Calculated properties

r²SCAN+rVV10 run on pristine W(110), reaction C7H18NSi* → CH2* + C6H16NSi* at a full inhibitor layer of (diethylamino)trimethylsilane (bound by SiMe3(NEt2) → SiC7H18N* + ½ H2; 2.0 per nm²), supercell area of 1.48 nm² finished: Si–C separation at the saddle point for the bond that breaks = 2.04 Å, lower limit of the transition-state imaginary frequency = 61 cm-1, zero-point energy correction to the activation energy = -0.02 eV